1. Ba$_{4}$Ta$_{2}$O$_{9}$ (space group P6$_{3}$/m), Co interstitial: r2SCAN meta-GGA binding energy of a single interstitial Co atom -3.09 eV, lattice volume expansion due to a single cobalt interstitial 4.1 Å^3, M$_{tot}$(host cell + one Co atom) − M$_{tot}$(host cell) 1 μ_B
2. Ca$_{24}$Hf$_{3}$NbO$_{32}$ (space group P4/mmm): r2SCAN meta-GGA cell volume per atom 14.4 A^3/atom
3. Sn$_{3}$WO$_{6}$ (space group C2/c): r2SCAN meta-GGA modulus of rigidity 15 GPa, Young modulus 35 GPa
4. SrZn$_{2}$O$_{3}$ (space group Immm), Cu interstitial: a hydrogen-like model (on r2SCAN's band mass) (remark: a hydrogen-like estimate) donor ionization energy ΔE$_{D}$ from the conduction band edge 0.01 eV, trap depth of the deepest defect level, relative to the nearest band edge 0.01 eV